First-principles data

Task: estimate the DFT-r2SCAN result for Cu₄Mn₇O₁₆ (space group P2/m, monoclinic).
Answer: mean atomic volume 10.2 Å3/atom

Q: What does r2SCAN+rVV10 give for Ta₅VSe₃ (space group Pmmn, orthorhombic) (no spin)?
A: The mean atomic volume is 18.4 Å3/atom.

Task: estimate the DFT-r2SCAN result for magnesium metaborate (MgB₂O₄) (space group C222₁, orthorhombic).
Answer: mean atomic volume 8.3 Å3/atom

Task: estimate the DFT-r2SCAN result for BeSiO₃ (space group Ibca, orthorhombic).
Answer: mean atomic volume 10.7 Å3/atom